Calculated properties

r2SCAN+rVV10 gives a bilayer of α-In2Se3-type In2S3 (fourfold side down) on α-In2Se3-type In2S3 (fourfold side up) in AcBbA AbBcA stacking (sites lettered from the bottom, anions in capitals) (remark: not checked against measurements; a layer's own planes slip at some shifts, so it may keep its form only by symmetry) a ΔE relative to AcBbA BcCaB stacking of 88.88 meV per unit cell and an interlayer distance between facing atomic planes of 3.800 Å.